Q: What does HSE06+D3(BJ) give for neutral O at an interstitial site ($\mathrm{O_{i}}$) in AsP (space group No. 156) (supercell of 36 atoms, under arsenic-rich conditions) (remark: doubtful: it includes the strain energy of another functional's geometry)?
A: The energy of formation is 0.15 eV.

Task: estimate the HSE06 hybrid DFT result for a Mg atom occupying a Mn lattice site ($\mathrm{Mg_{Mn}}$) in Cu3Au-type MnNi$_{3}$ (doped with 25% magnesium).
Answer: density of states N(E) averaged over approximately E$_{F}$ ± 0.4 eV 0.334 states/eV per atom, DOS spin polarization near E$_{F}$ -36.24 %, total spin magnetic moment of the cell 19.28 μB and maximum site-projected spin moment 3.951 μB

Task: estimate the DFT (PBEsol) result for a (010) film of Ag3MnF7 (about 11 Å thick (on the ordered crystal's own axes)).
Answer: valence band maximum below the vacuum level 6.06 eV

Q: What does DFT (PBEsol) give for NaAgZnSnS4 (space group I-4)?
A: The bulk modulus B$_{0}$ is 51 GPa.

Task: estimate the SG4 result for the (001) surface of Hf$_{2}$PtGa$_{2}$ (space group No. 12) (8.6 Å thick film).
Answer: work function 3.88 eV

Q: What does r2SCAN+rVV10 give for a W atom occupying a Te lattice site ($\mathrm{W_{Te}}$) in alpha-tellurium(IV) oxide (space group No. 92) (sublattice concentration 1/8) (remark: doubtful: differences from other cells or methods may come from unequal k-meshes, smearings or other settings)?
A: The maximum site-projected spin moment is 1.010 μB.

Q: What does HSE06 hybrid DFT give for chromium selenide bromide (space group No. 156)?
A: The net spin moment is 1.00 μ_B/atom.

Task: estimate the HSE06 hybrid DFT result for the (100) surface of stannite Ag$_{2}$CdGeSe$_{4}$ (5.9 Å thick film).
Answer: surface energy σ 0.46 J m⁻²